First-principles data

m-HfO2, silicon atom occupying a hafnium lattice site next to the copper interstitial, charge 0, spin 1/2, about C1 symmetry, nucleus: Hf with 7 O at 2.04 to 2.24 Å, 5.13 Å from the atom with the most spin by DFT-HSE06 (remark: hardly checked against measurements for such a metal; the isotropic part lacks core polarization) -> Hf-177 isotropic HFCC 7.04 MHz, axial part (A∥ − A_iso)/2 of the ¹⁷⁷Hf hyperfine tensor 0.57 MHz